Computed values

Ga3NPAs [Imm2], (010) surface, 5.5 Å film; HSE06; nearest-neighbor distance averaged over all atoms: 2.152 Å; slab thickness d between the centres of the outermost atoms: 4.453 Å; closest atom–atom distance: 1.941 Å
InGa3Al4N8 [P1], neutral In self-interstitial, 32-atom cell; SCAN+rVV10; total spin moment per cell: 1 μ_B; max. atomic spin moment ms: 0.112 μ_B
Ta4W2Mo3 [P-3m1]; vdW-DF3-opt1; N(E) within ~0.4 eV of EF: 0.584 states/eV per atom
NaMg2AlSe4 [I-42m], (100) surface, 15.7 Å film; r²SCAN+rVV10; theoretical Eg: 2.06 eV